DFT results

With r2SCAN meta-GGA, we obtain for the silicon-magnesium pair (Si(B)–Mg(B)) in h-BN (expt. lattice, Q = 0) a Bader charge of one B atom 3.9 Å from the defect center of 2.21 e and a Bader charge of one B atom 4.1 Å from the defect center of 2.21 e.